DFT results

Crystal  Symmetry  System  Theory  Remark  Result
baddeleyite-type hafnium oxide  -  N–H defect pair (Nᵢ–Hᵢ), total magnetic moment 1 μB for q = +1 and 0 μB for q = 0, metastable configuration at q = +1  r²SCAN  one charge is never the lowest (negative U); such barriers missed their lab check, and real ones can be far lower  ΔEb for electron capture, q = +1 (classical, from potential energy curves along the configuration coordinate) 1.03 eV
4H-SiC  P63mc  interstitial Ir, net spin 1 μB at charge +2 and 0 μB at charge +1, in a metastable form at charge +1  HISS  one charge is never the lowest (negative U); a lower electronic state was found; such barriers missed their lab check, and real ones can be far lower  classical hole trapping barrier from configuration-coordinate potential energy curves, defect charge +1 before capture 0.87 eV; Eb (Marcus), hole capture, q = +1 0.43 eV